| compound | space group | system | theory | remark | bulk modulus [GPa] |
|---|---|---|---|---|---|
| LiMnBi | #129 | - | PBEsol | not the ground state | 32 |
| Sr4P2ClI | #166 | - | PET-MAD-S 1.6 (machine-learned potential) | - | 31 |
| YZr2Au3 | P4/mmm | - | PET-OMAD-S (machine-learned potential) | - | 113 |
| KU2S6 | Immm | - | MACE-MPA-0 (machine-learned potential) | - | 41 |
| AuAlGeSe4 | #82 | keeping the AuAlSiSe4 lattice | r²SCAN | - | 47 |
| PbZn3S2Se2 | #35 | - | PBEsol+D3(BJ) | doubtful: it relaxed to a cell whose proportions differ from the given one's by over 8% | 56 |
| Ba4AsTe2Br | #139 | keeping the Ba4SbTe2Br lattice | r²SCAN | - | 24 |
| Rb3O4F | #139 | - | SevenNet-0 (machine-learned potential) | - | 19 |
| CsKCa2As2 | #99 | - | PET-OMat-S (machine-learned potential) | - | 20 |
| Ba3LaTa4Ir4 | #107 | - | PET-MAD-S 1.6 (machine-learned potential) | - | 42 |
| MgLaAgSn2 | I-4m2 | - | PET-MAD-S 1.6 (machine-learned potential) | - | 63 |
| ScRh | #123 | - | HSE06 | - | 153 |